Calculated properties

1. bismuth trisulfide (space group R-3m): rev-vdW-DF2 lowest optical phonon at the zone centre (negative if imaginary) 45.31 cm⁻¹
2. beryllium silicon nitride (space group P-6m2): PBE (remark: doubtful) lowest optical phonon at the zone centre (negative if imaginary) -450.1 cm⁻¹
3. MgPd6Au (space group P4/mmm): PET-OMAD-S (machine-learned potential) lowest optical phonon at the zone centre (negative if imaginary) 96.07 cm⁻¹
4. RuCoPdSi6 (space group P3m1): PET-OMat-S (machine-learned potential) lowest optical phonon at the zone centre (negative if imaginary) 70.32 cm⁻¹
5. FeOCl-type titanium nitride bromide: LDA lowest optical phonon at the zone centre (negative if imaginary) 75.09 cm⁻¹
6. TiCoPtAl (space group P4mm): PBEsol lowest optical phonon at the zone centre (negative if imaginary) 131.9 cm⁻¹
7. nickel monoxide, atomically thin sheet, +2% biaxial strain in its plane: PET-OMat-S (machine-learned potential) lowest optical phonon at the zone centre (negative if imaginary) 281.8 cm⁻¹
8. PbSnS3 (space group R3m): PET-OMat-S (machine-learned potential) lowest optical phonon at the zone centre (negative if imaginary) 15.28 cm⁻¹
9. SrMgSe2 (space group R-3m), +0.75% biaxial strain in the (0001) plane: PBEsol lowest optical phonon at the zone centre (negative if imaginary) 114.6 cm⁻¹
10. AgCu2Al (space group F-43m): PBEsol lowest optical phonon at the zone centre (negative if imaginary) 136.8 cm⁻¹
11. tetrataenite (NiFe), +3% biaxial strain in the (100) plane: SevenNet-l3i5 (machine-learned potential) lowest optical phonon at the zone centre (negative if imaginary) 153.5 cm⁻¹
12. TlNbO4 (space group Cmmm): PBE lowest optical phonon at the zone centre (negative if imaginary) -113.6 cm⁻¹